Pd3Se2 in #155; r²SCAN; energy of formation -0.32 eV per atom
BaPdAg2 in #166; r²SCAN; resistivity times mean free path, ρλ (in the basal plane) 14.26 10⁻¹⁶ Ω m²; resistivity times mean free path, ρλ (along c) 35.56 10⁻¹⁶ Ω m²
LaRuZnB2 in I-4m2; DFT-LDA; density of states within about 0.2 eV of the Fermi level 0.661 states/eV per atom
Hf5Ta3V4 in #107; r²SCAN; energy of formation 0.13 eV per atom